Calculated properties

As₃CsMg₂Pb₂ (space group No. 47) by r²SCAN => cell volume per atom 32 Å³ per atom
CuHg₂Mg₂S₈Zn₃ (space group No. 6) by GGA-PBEsol => cell volume per atom 21 Å³ per atom
Bi₃Cd₄Cs (space group No. 123), uniaxial strain ε = -1.2% along [110] by GGA-PBEsol => cell volume per atom 32 Å³ per atom
GeNi₂ (space group No. 129), -1% biaxial strain parallel to (001) by MACE-MPA-0 (machine-learned potential) => cell volume per atom 12 Å³ per atom